First-principles data

1. zinc-blende ZnSe, Zn vacancy (V<sub>Zn</sub>), net magnetization 1 μB (q = +1), 0 μB (q = 0): DFT (r2SCAN) (remark: the same atoms are lower as another defect; the spin is unsure; one charge would lose its carrier to a band; depends on the cell's size; this method missed its lab check) (+/0) defect level above the top of the valence band -0.03 eV, (+/0) defect level below the bottom of the conduction band 1.91 eV
2. rhombohedral perovskite lanthanum aluminum oxide, interstitial H adjacent to a Sr dopant on a La site (H<sub>i</sub>–Sr<sub>La</sub>), most stable geometry for each charge state: hybrid DFT (HSE06) (remark: the pair may not be bound; not checked against measurements) (0/2-) defect level above the top of the valence band 4.49 eV